Simulation summary

pair of bare W(110) and, as its reference, amorphous SiO$_{2}$ with 4.1 OH/nm², initial uptake of tetrakis(dimethylamido)zirconium after the inhibitor acetylacetone (enol) (100 Pa; a layer with a one-molecule gap in each cell wherever it stays), gas-phase precursor at a pressure of 10 Pa / transition-state theory on r2SCAN+rVV10 (no better than guessing on published processes) (remark: this method missed its lab check on sticking probabilities; first steps on ideal surfaces, not a film's selectivity; one patch of a glass that a learned potential made; the slab has a lower form; this approach missed its lab check on selectivity; uptake on SiO2 may be too high; uptake on W(110) is rough) / log10 of the relative uptake rate on W(110) versus SiO$_{2}$ at 150 °C: -2.5 / log10 of the relative uptake rate on W(110) versus SiO$_{2}$ at 250 °C: -4.1 / log10 of the relative uptake rate on W(110) versus SiO$_{2}$ at 350 °C: -5.2